Calculated properties

With PBEsol, we obtain for F interstitial at the 1/2⟨110⟩ edge dislocation in Rh (Fm-3m) (b = 1/2⟨110⟩, line direction ⟨112⟩, slip plane (111), defect spacing of 9.3 Å along the line) a dNN(F) at the dislocation core of 2.01 angstrom, a Loewdin partial charge of the fluorine atom at the dislocation core of -0.46 e, a distance of the lowest-energy site from the dislocation core centre of 3.4 angstrom and an excess Voronoi volume of its most stable site in the clean dislocation core of 4.8 %. With r²SCAN, we obtain for Lomer edge dislocation with an F interstitial in Si (Fd-3m) (Burgers vector 1/2⟨110⟩, line along ⟨110⟩, glide plane (001), core structure: 5/7 ring, one defect per 15.4 Å of line) (remark: the crystal between the cell's cores is strongly sheared) a F nearest-neighbour distance at the dislocation core (q = +1) of 1.82 angstrom, a q_Löwdin(F) at the dislocation core, defect charge q = +1 of -0.42 e, a distance of the lowest-energy site from the dislocation core centre, charge state +1 of 2.4 angstrom and a Voronoi excess volume, before segregation, of its most favourable core site at charge +1 of 9.9 %.